Calculated properties

compound; symmetry; system; functional; largest shift of a host atom [Å]
SnSi4Ge5; I-4; neutral hydrogen interstitial defect, 40-atom supercell; GGA-PBEsol; 0.503
face-centered cubic Co; -; neutral nitrogen interstitial defect, 27-atom supercell; r²SCAN; 0.103